First-principles data

MgAl2O4 spinel (Fd-3m), -1.5% biaxial strain in the (001) plane / TPSS / energy relative to the unstrained cell: 3.631 meV/atom / mean in-plane stress, positive in tension: -3.895 GPa
cubic CeO₂, uniaxial [111] strain of -1% / GGA-PBEsol / lowest optical phonon at the zone centre (negative if imaginary): 279.6 cm⁻¹
CdBeSSe (#156) / PET-OMat-S (machine-learned potential) / formation energy: -0.6 eV per atom
L12 TiPd3 (Pm-3m), -0.8% uniaxial strain along [001] / vdW-DF-cx (remark: doubtful) / density of states within about 0.2 eV of the Fermi level: 0.348 states/eV per atom
NbTi₂CN₂ (#139) / GGA-PBEsol / volume: 10 Å³ per atom
α-Mg, +3% isotropic strain within the (0001) plane / GGA-PBEsol / resistivity from phonons at 300 K (in the basal plane): 4.537 μΩ cm / resistivity from phonons at 300 K (along c): 4.340 μΩ cm / electron-phonon coupling constant λ: 0.274 / electrons' mean free path at 300 K: 22.95 nm; vs experiment: unstrained Mg (P63/mmc): resistivity = 3.94 μΩ cm (single crystal, along c, 300 K); unstrained Mg (hcp, P63/mmc): resistivity = 4.48 μΩ cm (in the basal plane, 298 K), electron–phonon coupling constant = 0.29 (tunnelling, proximity tunnel effect)
AlGaN₂ (#166) / r²SCAN / volume: 9 Å³ per atom
wurtzite InN (P63mc), -2.4% biaxial strain in the (0001) plane, other dimensions held / GGA-PBEsol / mean distance to the nearest neighbour: 2.123 Å / shortest distance from In to its first shell of neighbours: 2.123 Å / longest distance from In to its first shell of neighbours: 2.134 Å